First-principles data

According to r2SCAN meta-GGA, lithium hexafluoromanganate(IV) (space group P6222) has a computed bandgap energy of 3.5 eV.
At the r²SCAN+rVV10 level, (H3O)2KAl3F12 (space group R-3m) shows a cell volume per atom of 13 Å³/atom.
According to r2SCAN meta-GGA, NiCoMnSe3 (space group Cc) has a cell volume per atom of 22 Å³/atom.
According to DFT (PBE), La4Zr3O12 (space group P-1) has a cell volume per atom of 15 Å³/atom.